DFT (r2SCAN) gives Be2ZnP2 [P-3m1] a total magnetic moment per atom of 0.00 μB per atom. DFT (PBE) predicts that Pd4Ni4Mo [I4/mmm] has a total magnetic moment per atom of 0.08 μB per atom. DFT (r2SCAN) gives BaMgF4 [Cmcm] a total magnetic moment per atom of 0.00 μB per atom. DFT (r2SCAN) gives Al4Co8Fe3Ti [R-3m] a total magnetic moment per atom of 1.00 μB per atom. DFT (r2SCAN) predicts that Au5NaRb [R-3m] has a total magnetic moment per atom of 0.00 μB per atom. r2SCAN+rVV10 predicts that Sn2P2Se6 [P21/c] has a total magnetic moment per atom of 0.00 μB per atom. DFT (r2SCAN) gives W4K3O13 [I4/mmm] a total magnetic moment per atom of 0.00 μB per atom. DFT (r2SCAN) predicts that Cd2HgI6 [I-42m] has a total magnetic moment per atom of 0.00 μB per atom. r2SCAN+rVV10 gives TaNa3Te4 [P-43m] a total magnetic moment per atom of 0.00 μB per atom. DFT (r2SCAN) predicts that half-Heusler CoNbSb has a total magnetic moment per atom of 0.33 μB per atom. DFT (r2SCAN) predicts that NaTl2GaF6 [Fm-3m] has a total magnetic moment per atom of 0.00 μB per atom. hybrid DFT (HSE06) gives ordered Na0.5Li0.5PO3 [P1] a total magnetic moment per atom of 0.00 μB per atom. DFT (PBE) gives VCsOS2 [Pbcm] a total magnetic moment per atom of 0.00 μB per atom. r2SCAN+rVV10 predicts that MgS [F-43m] has a total magnetic moment per atom of 0.00 μB per atom. DFT (r2SCAN) predicts that PtK2Br4 [P4/mmm] has a total magnetic moment per atom of 0.00 μB per atom. r2SCAN+D4 predicts that (C4H8S2)(Br2) [P-1] has a total magnetic moment per atom of 0.00 μB per atom. r2SCAN+rVV10 gives OsTh [P63/mmc] a total magnetic moment per atom of 0.00 μB per atom. DFT (r2SCAN) gives Sb2O3 [P21/c] a total magnetic moment per atom of 0.00 μB per atom. DFT (r2SCAN) gives FeLa3SrN4 [P4/nmm] (remark: the magnetic order is undecided) a total magnetic moment per atom of 0.00 μB per atom. DFT (r2SCAN) predicts that Au2Cr [Pnma] has a total magnetic moment per atom of 0.00 μB per atom. r2SCAN+rVV10 predicts that MnCuF4 [Pmc21] has a total magnetic moment per atom of 0.00 μB per atom. DFT (r2SCAN) gives Be3Na3SiAs2 [P-6m2] a total magnetic moment per atom of 0.04 μB per atom. r2SCAN+rVV10 gives YbBrCl [Pnma] a total magnetic moment per atom of 0.00 μB per atom. r2SCAN+rVV10 gives ordered Na0.8Li0.2I [Immm] a total magnetic moment per atom of 0.00 μB per atom. r2SCAN+rVV10 predicts that Bi2Au3K3 [P63mc] has a total magnetic moment per atom of 0.00 μB per atom. DFT (r2SCAN) gives Mg2EuN2 [P-3m1] a total magnetic moment per atom of 1.40 μB per atom. r2SCAN+rVV10 gives PdBiO2Br [Cmcm] a total magnetic moment per atom of 0.00 μB per atom. DFT (r2SCAN) predicts that L21 InCu2Sc has a total magnetic moment per atom of 0.00 μB per atom. r2SCAN+rVV10 gives BiCaBr2 [R-3m] a total magnetic moment per atom of 0.00 μB per atom. r2SCAN+rVV10 predicts that AgYTe2 [P-421m] has a total magnetic moment per atom of 0.00 μB per atom. DFT (r2SCAN) predicts that NiMgO2 [C2/m] has a total magnetic moment per atom of 0.30 μB per atom. r2SCAN+rVV10 gives Bi4Ca2O7I2 [Cmm2] a total magnetic moment per atom of 0.00 μB per atom.